Computed values

PBE predicts that Sn substituting for Al (site 3 of 5) in WMoAl10 (P312) (1 in 30) has a lattice parameter a of 4.944 Å, a cell length c of 8.912 Å, a mean distance between the dopant and its 12 nearest neighbours of 2.865 Å and a relative change in volume per atom of 1.435 %.
rev-vdW-DF2 gives a sheet of MoSeTe (P-3m1) (2 layers) an E_vac − E_VBM of 4.42 eV.
HSEsol predicts that the GeSc2Se2Te2 (010) surface (#44) (8.5 Å slab) has an E_vac − E_CBM of 3.92 eV.
PET-OMat-S (machine-learned potential) predicts that VWSi4 (Cmmm) has a B0 of 190 GPa.
HSE06+D3(BJ)-ATM gives a neutral O vacancy (site 1 of 7) in Mg2Zn5O7 (R3m) (42-atom cell) a calculated largest energy gap near the Fermi level of 1.715 eV and a calculated HOMO-LUMO energy gap ΔEHL of 1.715 eV.
PBEsol gives the MnPtSb (110) surface (#216) (6.6 Å slab) (remark: doubtful) a mean density of states in a window of roughly ±0.2 eV centred on EF of 0.344 states/eV per atom and a near-EF spin polarization of 36.36 %.
PBE gives KNa2Cl3 (#71) a calculated minimum direct band gap of 5.048 eV.
As measured, ZrO2 (amorphous) has a mean surface energy of 0.5 J/m² (surface in air, drop solution calorimetry). PBEsol gives the (110) surface of anatase-type ZrO2 (I41/amd) (5.7 Å film) a γ_surf of 1.45 J/m^2.
Measurements on bulk SnO (P4/nmm) find a smallest direct gap of 2.27 eV. LDA gives an isolated sheet of α-SnO (#129) (2-layer-thick film) a calculated minimum direct band gap of 2.196 eV.
PET-OMat-S (machine-learned potential) gives a neutral In-on-As antisite in In2PAs (P-4m2) (32-atom cell, from the pure elements) an E_f of 2.10 eV.
PET-MAD-S 1.6 (machine-learned potential) gives Al6P3SbAs2 (C2) a B0 of 68 GPa.
r2SCAN+rVV10 gives a S(Br) center in MnNbBr6 (#162) (16.7% S-doped) a mean density of states in a window of roughly ±0.4 eV centred on EF of 0.066 states/eV per atom, a near-EF spin polarization of 23.92 %, a total magnetization of the cell of 5 Bohr magnetons and a maximum local spin moment of 4.388 Bohr magnetons.